Relaxed structures from a DFT study of N on As's site at the Ga core of the Lomer edge dislocation in GaAs (F-43m)

They can include metastable forms and reference structures, such as a clean host or a free molecule. Learned potentials proposed many of the starting structures, and made any amorphous part.

The defect in the dipole's cell (As279Ga280N, charge +2), relaxed in r2SCAN:
560
Lattice="19.9079 -20.1493 -2.0116 19.9108 20.1493 1.9971 0 0 16.0337" pbc="T T T"
As 10.617 -5.338 -0.126
Ga 9.396 -1.334 -0.06
Ga 11.818 -1.335 -0.057
Ga 19.944 -17.999 -0.011
As 22.044 -16.57 -0.014
As 18.069 -16.501 -0.012
Ga 24.439 -12.297 -0.012
Ga 20.442 -12.248 -0.014
Ga 16.527 -12.104 -0.025
Ga 12.634 -11.961 -0.011
As 26.515 -10.894 -0.012
As 22.459 -10.819 -0.014
As 10.617 -10.658 -0.006
As 18.532 -10.746 -0.015
As 14.614 -10.623 -0.041
Ga 8.64 -6.661 -0.01
Ga 12.584 -6.666 -0.018
Ga 16.509 -6.558 -0.012
Ga 20.381 -6.477 -0.011
Ga 24.387 -6.472 -0.011
Ga 28.473 -6.383 -0.012
Ga 32.581 -6.384 -0.012
As 6.72 -5.226 -0.01
As 14.508 -5.228 -0.018
As 18.368 -5.034 -0.01
As 22.328 -5.026 -0.011
As 26.363 -4.976 -0.011
As 34.689 -4.977 -0.013
As 30.527 -4.857 -0.012
Ga 5.547 -0.831 -0.004
Ga 15.672 -0.831 -0.008
Ga 1.531 -0.743 -0.004
Ga 19.698 -0.744 -0.009
Ga 23.737 -0.697 -0.009
Ga 37.316 -0.696 -0.016
Ga 27.827 -0.618 -0.011
Ga 33.229 -0.617 -0.014
Ga 10.605 -4.047 1.939
As 19.544 -19.396 1.995
Ga 18.284 -15.078 1.987
Ga 22.26 -15.146 1.99
As 24.358 -13.76 1.989
As 20.33 -13.671 1.99
As 16.467 -13.49 1.983
Ga 18.545 -9.358 1.991
Ga 22.467 -9.373 1.991
Ga 26.507 -9.402 1.992
Ga 10.615 -9.318 1.998
Ga 14.631 -9.313 1.988
As 8.614 -7.994 1.998
As 12.622 -7.997 1.991
As 16.59 -7.927 1.991
As 20.484 -7.9 1.992
As 24.473 -7.933 1.992
As 28.515 -7.882 1.992
Ga 6.821 -3.876 1.999
Ga 14.395 -3.879 1.988
Ga 18.173 -3.626 1.995
Ga 22.143 -3.596 1.994
Ga 26.23 -3.521 1.993
Ga 34.824 -3.521 1.991
Ga 30.528 -3.363 1.992
As 8.776 -2.539 1.985
As 12.444 -2.54 1.992
As 5.104 -2.22 1.999
As 16.118 -2.22 1.996
As 20.059 -2.144 1.997
As 24.067 -2.114 1.995
As 36.983 -2.114 1.989
As 28.229 -2.02 1.994
As 32.825 -2.019 1.991
Ga 8.196 1.862 1.982
Ga 13.026 1.862 1.987
Ga 4.053 2.088 1.998
Ga 17.173 2.085 1.998
Ga 21.196 2.148 1.998
Ga 25.135 2.211 1.996
Ga 35.92 2.213 1.987
Ga 28.795 2.69 1.992
Ga 32.261 2.691 1.991
As 10.614 3.078 1.995
As 6.253 3.432 1.988
As 14.975 3.427 1.995
As 19.096 3.574 2.001
As 23.074 3.645 1.999
As 26.773 3.944 1.994
As 34.282 3.945 1.989
As 30.527 4.289 1.992
Ga 8.603 7.705 2
Ga 12.631 7.705 2.001
Ga 16.703 7.85 2.003
Ga 20.701 7.898 2
Ga 24.617 8.045 1.985
Ga 28.511 8.188 1.991
As 10.617 9.231 2
As 14.628 9.254 2
As 18.683 9.327 2.001
As 22.611 9.401 1.997
As 26.531 9.526 1.967
Ga 24.631 13.591 1.997
Ga 16.758 13.677 1.999
Ga 20.761 13.671 1.998
As 18.815 15.122 1.997
As 22.773 15.112 1.996
Ga 19.94 -17.993 3.998
As 22.042 -16.568 3.995
As 18.065 -16.492 3.997
Ga 24.441 -12.298 3.992
Ga 20.447 -12.249 3.995
Ga 16.546 -12.126 3.997
Ga 12.635 -11.964 4
As 26.516 -10.895 3.995
As 22.463 -10.82 3.994
As 10.617 -10.659 4.002
As 14.636 -10.656 3.997
As 18.538 -10.748 3.996
Ga 8.625 -6.658 4.006
Ga 12.598 -6.66 3.997
Ga 16.519 -6.565 3.996
Ga 20.386 -6.478 3.997
Ga 24.39 -6.473 3.997
Ga 28.474 -6.384 3.996
Ga 32.58 -6.384 3.996
As 10.616 -5.343 4.002
As 6.707 -5.229 4.006
As 14.521 -5.229 3.999
As 18.373 -5.036 3.999
As 22.331 -5.026 3.998
As 26.364 -4.976 3.997
As 34.688 -4.977 3.995
As 30.527 -4.857 3.996
Ga 9.393 -1.274 4.001
Ga 11.824 -1.276 4.003
Ga 5.542 -0.835 4.005
Ga 15.679 -0.835 4.002
Ga 1.528 -0.74 4.007
Ga 19.702 -0.74 4.002
Ga 23.739 -0.695 4
Ga 37.314 -0.695 3.993
Ga 27.827 -0.616 3.999
Ga 33.228 -0.616 3.995
As 7.747 0.497 4
As 13.478 0.494 4.007
As 3.67 0.688 4.004
As 17.558 0.685 4.005
As 21.596 0.751 4.003
As 25.63 0.826 4.001
As 35.425 0.827 3.993
As 29.284 1.354 3.998
As 31.771 1.355 3.997
Ga 10.616 4.609 4.004
Ga 6.417 4.876 4.001
Ga 14.814 4.874 4.005
Ga 18.879 4.999 4.004
Ga 22.859 5.069 3.999
Ga 26.682 5.318 3.998
Ga 34.374 5.319 3.992
Ga 30.528 5.593 3.993
As 8.585 6.193 4.003
As 12.647 6.192 4.004
As 16.782 6.385 4.005
As 20.812 6.474 4.004
As 24.676 6.658 3.991
As 28.517 6.854 3.995
As 32.538 6.855 3.991
Ga 10.618 10.738 4.004
Ga 14.637 10.746 4.004
Ga 18.677 10.774 4.004
Ga 22.598 10.79 4.002
Ga 26.512 10.838 3.996
As 16.671 12.214 4.003
As 20.658 12.247 4.002
As 24.553 12.221 4
As 12.629 12.267 4.004
Ga 22.963 16.522 4.001
Ga 18.999 16.553 4.001
As 21.079 18.004 3.999
As 19.547 -19.398 6.002
Ga 18.283 -15.077 6.006
Ga 22.258 -15.144 6
As 20.328 -13.669 6
As 24.351 -13.749 5.998
As 16.466 -13.489 6.013
Ga 18.544 -9.358 6.001
Ga 22.467 -9.373 5.999
Ga 26.507 -9.402 5.999
Ga 10.615 -9.318 6.005
Ga 14.63 -9.312 6.005
As 8.613 -7.996 6.013
As 12.621 -7.996 6.006
As 16.59 -7.927 6.003
As 20.484 -7.9 6.001
As 24.473 -7.933 6.001
As 28.515 -7.882 6
Ga 6.823 -3.879 6.018
Ga 14.397 -3.877 6.006
Ga 18.174 -3.626 6.003
Ga 22.144 -3.596 6.003
Ga 26.231 -3.521 6.002
Ga 34.824 -3.521 6
Ga 30.528 -3.363 6.001
As 8.776 -2.539 6.013
As 12.444 -2.541 6.018
As 5.106 -2.221 6.01
As 16.12 -2.22 6.007
As 20.06 -2.145 6.005
As 24.068 -2.114 6.004
As 36.983 -2.114 5.998
As 28.229 -2.02 6.002
As 32.825 -2.02 5.999
Ga 8.196 1.863 6.02
Ga 13.028 1.862 6.024
Ga 4.053 2.089 6.009
Ga 17.175 2.087 6.01
Ga 21.201 2.154 6.007
Ga 25.135 2.214 6.005
Ga 35.92 2.216 5.996
Ga 28.795 2.695 6.001
Ga 32.26 2.695 6
As 10.614 3.079 6.013
As 6.253 3.433 6.013
As 14.976 3.429 6.018
As 19.097 3.577 6.01
As 23.078 3.654 6.008
As 26.772 3.947 6.003
As 34.282 3.948 5.998
As 30.527 4.295 6
Ga 8.604 7.705 6.006
Ga 12.63 7.704 6.007
Ga 16.7 7.849 6.007
Ga 20.695 7.896 6.008
Ga 24.598 8.022 6.006
Ga 28.51 8.185 6.001
As 10.617 9.231 6.007
As 14.626 9.253 6.008
As 18.679 9.325 6.008
As 22.605 9.398 6.007
As 26.509 9.493 6.004
Ga 24.62 13.583 6.007
Ga 16.755 13.676 6.007
Ga 20.756 13.669 6.007
As 18.811 15.122 6.006
As 22.767 15.111 6.005
Ga 10.606 -4.047 6.064
Ga 19.943 -17.998 8.006
As 22.041 -16.568 8.003
As 18.067 -16.501 8.005
Ga 24.436 -12.293 8.004
Ga 20.441 -12.248 8.005
Ga 16.525 -12.103 8.02
Ga 12.633 -11.961 8.011
As 26.514 -10.892 8.005
As 22.457 -10.816 8.005
As 10.617 -10.658 8.01
As 18.531 -10.745 8.008
As 14.613 -10.621 8.036
Ga 8.64 -6.665 8.022
Ga 12.583 -6.662 8.013
Ga 16.508 -6.557 8.005
Ga 20.382 -6.477 8.005
Ga 24.387 -6.472 8.005
Ga 28.473 -6.384 8.005
Ga 32.581 -6.384 8.004
As 6.719 -5.229 8.024
As 14.508 -5.226 8.016
As 18.368 -5.035 8.007
As 22.328 -5.027 8.007
As 26.363 -4.976 8.006
As 34.689 -4.977 8.004
As 30.527 -4.858 8.005
Ga 5.549 -0.832 8.013
Ga 15.677 -0.831 8.011
Ga 1.531 -0.742 8.014
Ga 19.701 -0.742 8.01
Ga 23.738 -0.696 8.009
Ga 37.316 -0.695 8.002
Ga 27.827 -0.617 8.006
Ga 33.229 -0.616 8.003
As 7.768 0.466 8.032
As 13.46 0.464 8.037
As 3.673 0.687 8.012
As 17.557 0.686 8.013
As 21.595 0.75 8.01
As 25.629 0.825 8.009
As 35.426 0.827 8
As 29.284 1.354 8.004
As 31.771 1.354 8.003
Ga 10.615 4.618 8.013
Ga 6.408 4.895 8.009
Ga 14.822 4.892 8.013
Ga 18.881 5.002 8.013
Ga 22.86 5.07 8.016
Ga 26.682 5.318 8.008
Ga 34.373 5.319 8.003
Ga 30.528 5.593 8.006
As 8.584 6.199 8.012
As 12.648 6.198 8.013
As 16.789 6.395 8.014
As 20.814 6.476 8.014
As 24.677 6.659 8.02
As 28.518 6.854 8.008
As 32.538 6.855 8.004
Ga 10.618 10.738 8.011
Ga 14.637 10.746 8.012
Ga 18.676 10.773 8.013
Ga 22.597 10.789 8.013
Ga 26.511 10.836 8.014
As 16.671 12.214 8.012
As 20.658 12.246 8.011
As 24.552 12.22 8.012
As 12.629 12.266 8.012
Ga 22.964 16.521 8.009
Ga 18.999 16.552 8.01
As 21.081 18.004 8.007
As 10.613 -5.338 8.13
Ga 9.4 -1.333 8.06
Ga 11.822 -1.334 8.062
As 19.545 -19.399 10.01
Ga 18.287 -15.084 10.009
Ga 22.259 -15.145 10.008
As 20.329 -13.671 10.008
As 24.351 -13.749 10.007
As 16.47 -13.5 10.011
Ga 18.531 -9.354 10.012
Ga 22.458 -9.369 10.01
Ga 26.503 -9.4 10.009
Ga 10.615 -9.313 10.005
Ga 14.583 -9.259 10.048
As 16.574 -7.921 10.011
As 20.471 -7.897 10.012
As 24.466 -7.932 10.01
As 28.513 -7.882 10.009
Ga 6.82 -3.869 10.037
Ga 14.404 -3.866 10.026
Ga 18.166 -3.625 10.011
Ga 22.139 -3.596 10.012
Ga 26.228 -3.521 10.01
Ga 34.827 -3.521 10.008
Ga 30.529 -3.364 10.009
As 5.111 -2.213 10.017
As 16.118 -2.213 10.015
As 20.055 -2.147 10.015
As 24.065 -2.115 10.012
As 36.987 -2.116 10.006
As 28.228 -2.021 10.01
As 32.827 -2.021 10.007
Ga 8.186 1.892 10.014
Ga 13.037 1.889 10.018
Ga 4.051 2.092 10.016
Ga 17.177 2.09 10.015
Ga 21.198 2.149 10.014
Ga 25.135 2.212 10.014
Ga 35.92 2.213 10.005
Ga 28.795 2.69 10.009
Ga 32.26 2.691 10.008
As 10.614 3.089 10.018
As 6.243 3.45 10.012
As 14.985 3.445 10.018
As 19.099 3.578 10.018
As 23.075 3.646 10.016
As 26.773 3.945 10.011
As 34.281 3.945 10.006
As 30.527 4.289 10.007
Ga 8.602 7.709 10.016
Ga 12.631 7.708 10.017
Ga 16.704 7.853 10.019
Ga 20.7 7.897 10.019
Ga 24.617 8.044 10.027
Ga 28.511 8.187 10.013
As 10.617 9.233 10.017
As 14.628 9.255 10.017
As 18.685 9.328 10.019
As 22.611 9.4 10.019
As 26.531 9.525 10.043
Ga 24.63 13.589 10.016
Ga 16.758 13.676 10.016
Ga 20.76 13.67 10.015
As 18.815 15.121 10.014
As 22.772 15.112 10.013
As 8.664 -7.925 10.076
As 12.565 -7.921 10.07
As 8.833 -2.63 10.076
As 12.392 -2.628 10.082
Ga 10.611 -4.224 10.345
Ga 19.943 -17.998 12.014
As 22.041 -16.568 12.012
As 18.067 -16.5 12.013
Ga 24.437 -12.293 12.012
Ga 20.444 -12.249 12.012
Ga 16.541 -12.122 12.014
Ga 12.626 -11.965 12.017
As 26.514 -10.893 12.013
As 22.458 -10.817 12.012
As 10.617 -10.651 12.019
As 14.626 -10.655 12.013
As 18.534 -10.748 12.013
Ga 16.434 -6.564 12.013
Ga 8.941 -6.452 12.022
Ga 12.284 -6.451 12.016
Ga 20.345 -6.472 12.014
Ga 24.373 -6.471 12.014
Ga 28.469 -6.384 12.014
Ga 32.585 -6.384 12.013
N 10.614 -5.373 12.019
As 6.824 -5.242 12.023
As 14.403 -5.24 12.015
As 18.309 -5.039 12.015
As 22.305 -5.029 12.015
As 26.355 -4.977 12.014
As 34.698 -4.978 12.012
As 30.527 -4.859 12.013
Ga 9.387 -1.239 12.018
Ga 11.834 -1.241 12.019
Ga 5.539 -0.826 12.021
Ga 15.685 -0.826 12.018
Ga 1.529 -0.74 12.023
Ga 19.702 -0.74 12.017
Ga 23.738 -0.696 12.016
Ga 37.316 -0.696 12.009
Ga 27.827 -0.618 12.014
Ga 33.229 -0.617 12.011
As 7.735 0.514 12.016
As 13.491 0.511 12.025
As 3.667 0.693 12.02
As 17.563 0.691 12.021
As 21.596 0.75 12.019
As 25.63 0.824 12.017
As 35.425 0.825 12.009
As 29.284 1.352 12.013
As 31.771 1.353 12.012
Ga 10.615 4.623 12.021
Ga 6.408 4.896 12.018
Ga 14.821 4.893 12.023
Ga 18.88 5.001 12.022
Ga 22.856 5.063 12.02
Ga 26.683 5.316 12.016
Ga 34.372 5.317 12.011
Ga 30.528 5.587 12.012
As 8.583 6.201 12.02
As 12.649 6.2 12.021
As 16.789 6.395 12.024
As 20.813 6.473 12.023
As 24.673 6.648 12.02
As 28.52 6.85 12.015
As 32.535 6.851 12.01
Ga 10.618 10.74 12.021
Ga 14.64 10.748 12.022
Ga 18.684 10.777 12.023
Ga 22.61 10.792 12.024
As 16.677 12.215 12.021
As 20.67 12.249 12.022
As 24.567 12.224 12.02
As 12.631 12.267 12.02
Ga 22.974 16.522 12.018
Ga 19.006 16.553 12.019
As 21.087 18.002 12.017
Ga 26.556 10.887 12.056
Ga 10.608 -4.225 13.694
As 19.547 -19.4 14.018
Ga 18.287 -15.084 14.018
Ga 22.259 -15.145 14.017
As 24.351 -13.75 14.016
As 20.329 -13.671 14.016
As 16.47 -13.5 14.017
Ga 18.532 -9.354 14.014
Ga 22.46 -9.371 14.016
Ga 26.504 -9.401 14.017
Ga 10.615 -9.312 14.032
Ga 14.586 -9.261 13.979
As 8.666 -7.922 13.969
As 12.569 -7.923 13.96
As 16.575 -7.922 14.016
As 20.472 -7.897 14.016
As 24.467 -7.932 14.018
As 28.513 -7.882 14.018
Ga 6.818 -3.868 14.013
Ga 14.402 -3.868 14.002
Ga 18.164 -3.625 14.019
Ga 22.138 -3.596 14.019
Ga 26.228 -3.521 14.018
Ga 34.827 -3.521 14.016
Ga 30.528 -3.364 14.017
As 8.831 -2.63 13.951
As 12.39 -2.63 13.962
As 5.11 -2.214 14.025
As 16.115 -2.212 14.023
As 20.053 -2.147 14.02
As 24.064 -2.116 14.019
As 36.987 -2.116 14.013
As 28.228 -2.021 14.018
As 32.826 -2.021 14.015
Ga 8.185 1.891 14.023
Ga 13.036 1.89 14.026
Ga 4.051 2.092 14.026
Ga 17.176 2.09 14.025
Ga 21.198 2.149 14.023
Ga 25.135 2.211 14.022
Ga 35.92 2.213 14.012
Ga 28.795 2.689 14.017
Ga 32.26 2.689 14.016
As 10.614 3.09 14.023
As 6.243 3.45 14.023
As 14.986 3.445 14.03
As 19.099 3.577 14.028
As 23.076 3.646 14.025
As 26.773 3.943 14.02
As 34.281 3.944 14.014
As 30.527 4.288 14.016
Ga 8.602 7.708 14.025
Ga 12.631 7.708 14.026
Ga 16.703 7.853 14.028
Ga 20.698 7.896 14.027
Ga 24.602 8.026 14.023
Ga 28.518 8.184 14.018
As 10.617 9.233 14.025
As 14.628 9.255 14.026
As 18.684 9.328 14.027
As 22.608 9.398 14.025
As 26.518 9.493 14.022
Ga 24.706 13.583 14.023
Ga 16.772 13.677 14.024
Ga 20.797 13.675 14.024
As 18.838 15.12 14.022
As 22.832 15.108 14.021
As 7.766 0.465 16.002
As 13.456 0.464 16.009
As 3.672 0.687 16.027
As 17.555 0.684 16.029
As 21.593 0.748 16.027
As 25.629 0.823 16.025
As 35.425 0.825 16.017
As 29.284 1.352 16.022
As 31.771 1.353 16.021
Ga 10.616 4.618 16.029
Ga 6.408 4.894 16.028
Ga 14.822 4.892 16.032
Ga 18.881 5.001 16.031
Ga 22.856 5.063 16.029
Ga 26.683 5.316 16.023
Ga 34.372 5.316 16.017
Ga 30.528 5.587 16.021
As 8.584 6.199 16.028
As 12.648 6.198 16.03
As 16.789 6.395 16.033
As 20.813 6.473 16.031
As 24.674 6.648 16.026
As 28.52 6.85 16.023
As 32.535 6.851 16.018
Ga 10.618 10.739 16.03
Ga 14.64 10.747 16.03
Ga 18.684 10.776 16.029
Ga 22.611 10.793 16.026
Ga 26.558 10.888 15.988
As 16.677 12.215 16.029
As 20.67 12.249 16.026
As 24.568 12.225 16.026
As 12.631 12.267 16.029
Ga 22.974 16.522 16.026
Ga 19.005 16.553 16.026
As 21.087 18.001 16.022
